Q: What does r²SCAN+rVV10 give for La4BiAsTe2 (space group P2/m)?
A: The width of hyperbolic range is 0.00 eV and the mean interband ε2 from 800 to 2500 nm is 3.8.

Q: What does r2SCAN give for La2Rh6Sb (space group C2/m)?
A: The width of hyperbolic range is 0.00 eV and the mean interband ε2 from 800 to 2500 nm is 50.

Q: What does r2SCAN give for LaMg3Pd2 (space group #12)?
A: The width of hyperbolic range is 0.00 eV and the mean interband ε2 from 800 to 2500 nm is 50.

Q: What does r2SCAN give for Y5GeS4 (space group I4/m)?
A: The width of hyperbolic range is 0.00 eV and the mean interband ε2 from 800 to 2500 nm is 6.0.

Task: estimate the r2SCAN result for Sr2Pt3AuSi4 (space group #115).
Answer: width of hyperbolic range 0.00 eV and mean interband ε2 from 800 to 2500 nm 39

Q: What does r2SCAN give for Mg8In5Sn (space group #82)?
A: The width of hyperbolic range is 0.00 eV and the mean interband ε2 from 800 to 2500 nm is 90.

Q: What does r2SCAN give for Mg2IrAl3 (space group #166)?
A: The width of hyperbolic range is 0.00 eV and the mean interband ε2 from 800 to 2500 nm is 32.

Task: estimate the r2SCAN result for Mg2Ag5Al3 (space group #12).
Answer: width of hyperbolic range 0.00 eV and mean interband ε2 from 800 to 2500 nm 41

Task: estimate the r²SCAN+rVV10 result for BaPd2Bi2 (space group #139).
Answer: width of hyperbolic range 0.00 eV and mean interband ε2 from 800 to 2500 nm 16

Task: estimate the r2SCAN result for CoNi2IrAl4 (space group R-3m).
Answer: width of hyperbolic range 0.00 eV and mean interband ε2 from 800 to 2500 nm 30

Task: estimate the r2SCAN result for Mg2Ni3Rh (space group #194).
Answer: width of hyperbolic range 0.00 eV and mean interband ε2 from 800 to 2500 nm 49

Q: What does r2SCAN give for Mg2Ni2In (space group Immm)?
A: The width of hyperbolic range is 0.00 eV and the mean interband ε2 from 800 to 2500 nm is 25.

Q: What does r2SCAN give for Ti5Pd4P4 (space group #87)?
A: The width of hyperbolic range is 0.00 eV and the mean interband ε2 from 800 to 2500 nm is 38.

Task: estimate the r2SCAN result for Y2CuSe (space group #63).
Answer: width of hyperbolic range 0.00 eV and mean interband ε2 from 800 to 2500 nm 31

Task: estimate the r2SCAN result for Mg8Pt2Cu (space group #71).
Answer: width of hyperbolic range 0.00 eV and mean interband ε2 from 800 to 2500 nm 48

Q: What does r2SCAN give for CaPd3Bi (space group #74)?
A: The width of hyperbolic range is 0.00 eV and the mean interband ε2 from 800 to 2500 nm is 32.

Task: estimate the r2SCAN result for Ca3Au2Sn (space group #123).
Answer: width of hyperbolic range 0.00 eV and mean interband ε2 from 800 to 2500 nm 19

Task: estimate the r2SCAN result for La2NiPd3Ge4 (space group #115).
Answer: width of hyperbolic range 0.00 eV and mean interband ε2 from 800 to 2500 nm 32

Q: What does r2SCAN give for In4Sn5Bi (space group P4/mmm)?
A: The width of hyperbolic range is 0.00 eV and the mean interband ε2 from 800 to 2500 nm is 73.

Q: What does r2SCAN give for Ca2Pt3AuAl4 (space group P-4m2)?
A: The width of hyperbolic range is 0.00 eV and the mean interband ε2 from 800 to 2500 nm is 50.

Task: estimate the r2SCAN result for Mg3RhIr2Sn3 (space group #189).
Answer: width of hyperbolic range 0.00 eV and mean interband ε2 from 800 to 2500 nm 37

Q: What does r2SCAN give for Hf5Rh4Cu (space group #123)?
A: The width of hyperbolic range is 0.00 eV and the mean interband ε2 from 800 to 2500 nm is 35.

Task: estimate the r2SCAN result for BaPdSn (space group #14).
Answer: width of hyperbolic range 0.00 eV and mean interband ε2 from 800 to 2500 nm 29

Task: estimate the r2SCAN result for NbPt5Zn4 (space group #123).
Answer: width of hyperbolic range 0.00 eV and mean interband ε2 from 800 to 2500 nm 38